HSE06+D3 predicts that AlInTe₃ (P2₁/m) (+1.2% shear strain between [010] and [001]) has a computed band gap of 1.13 eV. WC gives HfNbC2 (Pmmn) a computed band gap of 0.00 eV. DFT (PBEsol) gives Al₃PdSr (I4mm) a c33 of 119.8 GPa, a c44 of 42.03 GPa, a ν (Hill average) of 0.285, a longitudinal sound velocity v_l (polycrystalline) of 5.271 km s⁻¹, a polycrystalline transverse sound velocity of 2.890 km s⁻¹ and a Debye characteristic temperature from elastic data of 350.5 K. PET-OMat-S (machine-learned potential) gives GaInScMg (Pmmm) (remark: without LO-TO splitting) a highest optical phonon frequency at Γ of 272 cm-1.